B1 CdO, neutral Cd monovacancy, 32 atoms per supercell
functional: LDA
mean density of states in a window of roughly ±0.4 eV centred on EF: 0.509 states/eV per atom